Calculations on a single boron adatom on a bare RuAl(110) surface with RPBE (remark: the same calculation in r2SCAN+rVV10 missed its lab check on barriers) yield a lowest-barrier direction's hop activation energy of 1.656 eV.
With r2SCAN+rVV10, we obtain for a single Ge atom adsorbed on Ru(10-10) (remark: this method missed its lab check on barriers; the slab's magnetism may be an artefact) a lowest-barrier direction's hop activation energy of 0.537 eV and a second-lowest directional hopping barrier for surface diffusion of 1.186 eV.
With rev-vdW-DF2, we obtain for a single palladium adatom on a bare GaAs(110) surface (remark: the same calculation in r2SCAN+rVV10 missed its lab check on barriers; it lies within the top layers, so is no ordinary adatom) a lowest-barrier direction's hop activation energy of 0.458 eV.
Calculations on a single Sn atom adsorbed on Pd(100) with PBEsol (remark: the same calculation in r2SCAN+rVV10 missed its lab check on barriers) yield a lowest-barrier direction's hop activation energy of 0.916 eV and an activation barrier for atomic exchange between the adatom and the surface layer of 0.899 eV.
Calculations on an individual vanadium atom adsorbed on TiN(111) with a full oxygen adlayer continuing the nitrogen sublattice with r2SCAN+rVV10 (remark: this method missed its lab check on barriers; functionals disagree on its spin; an idealized termination) yield a lowest-barrier direction's hop activation energy of 0.778 eV.
With RPBE, we obtain for a single Cl atom adsorbed on Rh(100) (remark: the same calculation in r2SCAN+rVV10 missed its lab check on barriers) a lowest-barrier direction's hop activation energy of 0.092 eV.
Calculations on a single Mn atom adsorbed on Os(0001) with RPBE (remark: the same calculation in r2SCAN+rVV10 missed its lab check on barriers) yield a lowest-barrier direction's hop activation energy of 0.206 eV.
Calculations on Mo/Co(0001) (single Mo adatom, 0.25 ML C) with RPBE (remark: not checked against measurements; the adatom is metastable, as it's lower once it enters or rearranges the surface; it may sink or react before it hops; the added element's arrangement is assumed) yield a lowest-barrier direction's hop activation energy of 1.603 eV.
With HSE06//r2SCAN+rVV10, we obtain for a single Pt adatom on diamond(111), with one H on each top C atom (remark: the same calculation in r2SCAN+rVV10 missed its lab check on barriers; it has partly or wholly broken a bond of the surface) a lowest-barrier direction's hop activation energy of 1.425 eV.
Calculations on a lone Ti adatom on biaxially stretched single-layer MoS2 (3% tensile strain) with r2SCAN+rVV10 (remark: this method missed its lab check on barriers; may depend on the cell and k-mesh; functionals disagree on its spin) yield a lowest-barrier direction's hop activation energy of 0.409 eV.
Calculations on a single P atom adsorbed on Re(0001) with PBEsol (remark: the same calculation in r2SCAN+rVV10 missed its lab check on barriers) yield a lowest-barrier direction's hop activation energy of 0.219 eV.
With r2SCAN+rVV10, we obtain for a single Ag atom adsorbed on Pt(100) (remark: this method missed its lab check on barriers) a lowest-barrier direction's hop activation energy of 0.556 eV and an activation barrier for atomic exchange between the adatom and the surface layer of 0.900 eV.
With rev-vdW-DF2, we obtain for a single Ge adatom on Si(100)-(2×1), with one H on each dimer atom (remark: the same calculation in r2SCAN+rVV10 missed its lab check on barriers) a lowest-barrier direction's hop activation energy of 1.097 eV and a second-lowest directional hopping barrier for surface diffusion of 1.235 eV.
Calculations on a single In adatom on bare anatase TiO2(101) with r2SCAN+rVV10 (remark: this method missed its lab check on barriers; the search for paths was incomplete; a saddle lies slightly off the traced path) yield a lowest-barrier direction's hop activation energy of 0.464 eV and a second-lowest directional hopping barrier for surface diffusion of 0.944 eV.
Calculations on a lone Ta adatom on 3% biaxially compressed W(110) with RPBE (remark: not checked against measurements) yield a lowest-barrier direction's hop activation energy of 0.688 eV.
With r2SCAN+rVV10, we obtain for a lone Pt adatom on 1.5% biaxially compressed Cu(100) (remark: not checked against measurements) a lowest-barrier direction's hop activation energy of 0.964 eV and an activation barrier for atomic exchange between the adatom and the surface layer of 0.973 eV.